crystal & symmetry & theory & average volume per atom [A^3/atom] \\
\hline
TaWTeSe$_3$ & Pm, no. 6 & r2SCAN+rVV10 & 23 \\
BaPdAgIn & R3m, no. 160 & r2SCAN & 27 \\
Mg$_2$ScWO$_6$ & P1, no. 1 & r2SCAN+U & 11 \\
Sr$_2$PbNiO$_5$ & Cmc2$_1$, no. 36 & r2SCAN+U & 14 \\
CsMnNpCl$_6$ & Imma, no. 74 & r2SCAN+U & 36 \\
Cs$_2$Li$_2$PuS$_4$ & C2/m, no. 12 & r2SCAN+rVV10 & 26 \\
CaNpO$_4$ & C2/m, no. 12 & r2SCAN & 13 \\
TaNb2Mo3 & P4/mmm & r2SCAN & 17 \\
Cm$_2$WN$_4$ & Fddd, no. 70 & r2SCAN & 16 \\
BaMg$_3$Zn$_2$ & P6/mmm, no. 191 & r2SCAN & 25 \\
Cr$_2$CoIr & I4/mmm, no. 139 & r2SCAN & 13 \\
Ni$_2$PdSi & Cmcm, no. 63 & r2SCAN & 12 \\
TiMnFeSb & F-43m & r2SCAN & 15 \\
CsBaPuBr$_6$ & P$\bar{3}$1c, no. 163 & r2SCAN+U & 47 \\
ordered Ba$_{0.5}$Ca$_{0.5}$Ga$_2$ & Immm, no. 71 & r2SCAN & 26 \\
ZrTi2Mn & P4/mmm & r2SCAN & 17 \\